Simulation summary

When LaTi2PdRh (space group Fmm2) is calculated with DFT (LDA) (remark: doubtful: it includes the strain energy of another functional's geometry), the LaTi2Rh2–LaTi2Pd2 mixing energy (I4/mmm endmembers as reference) is -15.96 meV per atom.
When La2Ti4PdRh3 (space group #38) is calculated with optB88-vdW (remark: doubtful: it includes the strain energy of another functional's geometry), the LaTi2Rh2–LaTi2Pd2 mixing energy (I4/mmm endmembers as reference) is -10.39 meV per atom.